Simulation summary

crystal & symmetry & system & method & result \\
\hline
Ni₈B₃C & P422 & - & GGA-PBEsol & lowest q = 0 optical phonon frequency ν_opt (minus sign if imaginary) -30.03 cm-1 \\
ordered In₀.₂₅Ga₀.₂₅Al₀.₅Sb & P4̄m2 & - & PET-OMAD-S (machine-learned potential) & bulk modulus B 47 GPa \\
CdPb₃Te₄ & P4/mmm & - & GGA-PBEsol & lowest q = 0 optical phonon frequency ν_opt (minus sign if imaginary) -28.90 cm-1 \\
PdRb₂S₂ & Immm & uniaxial [100] strain of +1%, laterally clamped & GGA-PBEsol & lowest q = 0 optical phonon frequency ν_opt (minus sign if imaginary) 57.10 cm-1; mean electronic dielectric constant ε_∞ 5.757; long-wavelength index of refraction (isotropic average) 2.399 \\
Cs2SnBrCl3I2 & Fmm2 & +1% biaxial strain in the (100) plane & r²SCAN & calculated bandgap 1.5 eV \\
CuPN₂ & I4̄2d & (110) plane strained biaxially by -1.6% & r²SCAN & cell volume per atom 9 Å³ per atom \\
OsCsF₆ & R3̄ & -1.5% strain applied along the [11̄00] axis & GGA-PBEsol & net magnetic moment μ 0.4 μ_B/atom \\
rhombohedral Al₄C₃ & - & shear strain of +2.25% between the [11̄00] and [0001] directions & GGA-PBEsol & E_strained − E_unstrained 1.914 meV per atom; τ 2.382 GPa \\